{"formula": "gaseous PtBr", "xc": "PBE0-D3(BJ)", "remark": "spin-orbit coupling is treated only roughly", "permanent electric dipole moment [D]": 2.44, "HOMO energy, E_HOMO [eV]": -7.05, "calculated HOMO–LUMO gap [eV]": 2.71, "vibrational zero-point energy [kJ mol⁻¹]": 1.6, "S°(298 K) [J/(mol K)]": 268, "harmonic wavenumber of the strongest infrared band [cm⁻¹]": 276}
{"formula": "gaseous Ge(NMe2)2(OH)2", "xc": "PBE0-D3(BJ)", "permanent electric dipole moment [D]": 0.14, "HOMO energy, E_HOMO [eV]": -6.28, "calculated HOMO–LUMO gap [eV]": 5.82, "vibrational zero-point energy [kJ mol⁻¹]": 505.3, "S°(298 K) [J/(mol K)]": 483, "harmonic wavenumber of the strongest infrared band [cm⁻¹]": 2977}
{"formula": "gaseous IrCl3", "case": "name: iridium trichloride", "xc": "ωB97M-V without VV10//ωB97X-D3(BJ)", "net dipole moment [D]": 1.00}
{"formula": "gaseous Hf(N(CH3)2)Cl3", "xc": "ωB97X-D3(BJ)", "net dipole moment [D]": 3.46}
{"formula": "gaseous Hf(NMe2)3", "case": "name: tris(dimethylamido)hafnium", "xc": "ωB97M-V without VV10//ωB97X-D3(BJ)", "net dipole moment [D]": 0.72}
{"formula": "gaseous GaMe2(CH2Ph)", "case": "name: (benzyl)dimethylgallium", "xc": "ωB97M-V without VV10//ωB97X-D3(BJ)", "net dipole moment [D]": 0.64}
{"formula": "gaseous ScCl2(SH)", "xc": "PBE0-D3(BJ)", "permanent electric dipole moment [D]": 0.66, "HOMO energy, E_HOMO [eV]": -8.07, "calculated HOMO–LUMO gap [eV]": 5.11, "vibrational zero-point energy [kJ mol⁻¹]": 29.2, "S°(298 K) [J/(mol K)]": 357, "harmonic wavenumber of the strongest infrared band [cm⁻¹]": 466}
{"formula": "isolated Lu⁰–Tl⁰ atom pair", "case": "lowest state found, a positive value means Tl is the positive end of the dipole", "xc": "scalar-relativistic r²SCAN", "dipole moment function μ(R) at R = 1 Å [D]": -4.93, "dipole moment function μ(R) at R = 1.1 Å [D]": -4.73, "dipole moment function μ(R) at R = 1.2 Å [D]": -0.98, "dipole moment function μ(R) at R = 1.3 Å [D]": -1.59, "dipole moment function μ(R) at R = 1.4 Å [D]": -2.05, "dipole moment function μ(R) at R = 1.5 Å [D]": -2.31}
{"formula": "gaseous Ti(NMe2)4(NHMe2)", "xc": "PBE0-D3(BJ)", "permanent electric dipole moment [D]": 0.72, "HOMO energy, E_HOMO [eV]": -5.77, "calculated HOMO–LUMO gap [eV]": 5.28, "vibrational zero-point energy [kJ mol⁻¹]": 1103.1, "S°(298 K) [J/(mol K)]": 723, "harmonic wavenumber of the strongest infrared band [cm⁻¹]": 991}
{"formula": "gaseous ZrEtCl3", "xc": "PBE0-D3(BJ)", "permanent electric dipole moment [D]": 1.74, "HOMO energy, E_HOMO [eV]": -7.87, "calculated HOMO–LUMO gap [eV]": 5.67, "vibrational zero-point energy [kJ mol⁻¹]": 175.5, "S°(298 K) [J/(mol K)]": 427, "harmonic wavenumber of the strongest infrared band [cm⁻¹]": 420}
{"formula": "gaseous CHF2", "case": "name: difluoromethyl radical", "xc": "ωB97M-V without VV10//ωB97X-D3(BJ)", "net dipole moment [D]": 1.37}
{"formula": "gaseous [Sc(SMe)3]2", "xc": "PBE0-D3(BJ)", "permanent electric dipole moment [D]": 0.01, "HOMO energy, E_HOMO [eV]": -6.71, "calculated HOMO–LUMO gap [eV]": 4.44, "vibrational zero-point energy [kJ mol⁻¹]": 620.3, "S°(298 K) [J/(mol K)]": 718, "harmonic wavenumber of the strongest infrared band [cm⁻¹]": 426}